Simulation summary

Task: estimate the DFT-r2SCAN result for Nb2O5 (C2).
Answer: calculated E_gap 2.3 eV
In experiments on Nb2O5 (phase not stated), the band gap is 3.4 eV (approximate).

Q: What does DFT-r2SCAN give for YMn2H6 (F-43m)?
A: The modulus of rigidity (G) is 57.1 GPa and the Young's modulus is 143 GPa.

Task: estimate the Boltzmann equation in r²SCAN result for CdGeTeO6 (P312) (temperature: 300).
Answer: Tr(κL)/3 (r2SCAN, T = 300 K) 9.2 W/(m K), smallest eigenvalue of the κL tensor at 300 K (r2SCAN-BTE) 5.90 W/(m K), max/min LTC anisotropy at 300 K (DFT-r2SCAN + BTE) 1.83, average phonon broadening relative to mode frequency at 300 K from the BTE with the r2SCAN functional 1.04 % and relative coherence contribution to the lattice thermal conductivity at 300 K (BTE, r2SCAN) 2.14 %

Task: estimate the r²SCAN+U result for Mo2V2O11 (P-1).
Answer: bulk modulus K 83 GPa